DFT results

Palladium at the silicon position in 4H-carborundum (P6₃mc, No. 186) (4H polytype, charge -2, spin 1, on the hexagonal site of Si, about C3v symmetry, nucleus: C with 3 Si at 1.81 to 1.83 Å and 1 Pd at 2.09 Å, 2.09 Å from the atom with the most spin, mean of 3 alike) was studied in HSE06 (remark: the ground state is unsure), where its carbon-13 contact hyperfine coupling equals 18.7 MHz, its anisotropic ¹³C HFC A_aniso (A∥ = A_iso + 2A_aniso) equals 10.0 MHz, its Voronoi spin population of the atom equals 0.235 electrons, its s contribution to the site's PAW-sphere spin magnetisation equals 0.009 electrons and its local p-channel spin population (PAW-sphere projection) equals 0.119 electrons.
A complex of a silicon substitutional and a beryllium substitutional in diamond (carbon) (charge -1, spin 1/2, about C3v symmetry, nucleus: C with 4 C at 1.53 to 1.56 Å, 3.77 Å from the atom with the most spin, mean of 3 alike) was studied in DD-PBE0 on HSE06 geometries, where its carbon-13 contact hyperfine coupling equals 20.0 MHz, its anisotropic ¹³C HFC A_aniso (A∥ = A_iso + 2A_aniso) equals 2.95 MHz and its Voronoi spin population of the atom equals 0.026 electrons.